First-principles data

r2SCAN run on Ca2NbO4 (I4/mmm) (remark: without LO-TO splitting) finished: highest-frequency Γ mode without LO–TO splitting = 684 cm-1
HSE06 run on tetragonal ordered Hf0.5Ti0.5Sn (P4/mmm) finished: calculated band-gap energy = 0.00 eV